Computed values

Compound  Space group  System  Theory  Remark  Result  lab value
ordered W0.5Mo0.5SSe  Pm  -  PET-OMAD-S+D3(BJ) (machine-learned potential)  -  shear modulus (Hill average) 49.99 GPa; Young's modulus (Hill average) 123.2 GPa; Poisson's ratio (Hill average) 0.233  -
ScCuMn3O8  P63mc  -  PBE+U  -  volume 11.0 Å³ per atom  -
AgBiSCl2  Cmcm  -  PBEsol+D3(BJ)  -  hole mass (harmonic mean over directions) 0.825 m_e  -
Ag3CuI4  P-43m  (110) in-plane biaxial strain of +2.4%, no out-of-plane cell relaxation  DFT-PBE  -  mean distance to the nearest neighbour 2.771 Å; shortest distance from Ag to its first shell of neighbours 2.905 Å; longest distance from Ag to its first shell of neighbours 2.918 Å  -
ordered Sc0.6In0.4N  I4/mmm  +0.5% biaxial strain parallel to (001)  PET-MAD-S 1.6 (machine-learned potential)  -  energy relative to the unstrained cell 0.652 meV/atom; mean in-plane stress, positive in tension 1.750 GPa  -
zinc-blende AlAs  F-43m  -3% biaxial strain in the (110) plane  DFT-r2SCAN  -  theoretical band gap 1.32 eV  unstrained AlAs (F-43m): band gap = 2.16 eV (298 K)
ordered MoS0.75Se0.5Te0.75  P3m1  -  DFT-PBEsol  -  theoretical band gap 0.00 eV  -
Co2InScZr  Cmmm  -  PET-OMat-S (machine-learned potential)  -  shear modulus (Hill average) 43.70 GPa; Young's modulus (Hill average) 116.0 GPa  -
CoPdSi  P-62m  FM  DFT-r2SCAN  doubtful: it includes the strain energy of another functional's geometry  formation energy -0.43 eV per atom  -
magnesium metagermanate (MgGeO3)  Cm  uniaxial strain ε = +1% along [100]  DFT-r2SCAN  -  mean electron effective mass 0.30 electron masses  -
ordered In0.625Ga0.125Al0.25N  Cm  -1.2% biaxial strain parallel to (001)  DFT-PBEsol  -  volume 13.4 Å³ per atom  -
AgAuSb2  Cmmm  at 4.5 GPa  DFT (LDA)  -  density of states within about 0.2 eV of the Fermi level 0.381 states/eV per atom; mean Fermi velocity 12.31 10⁵ m/s  -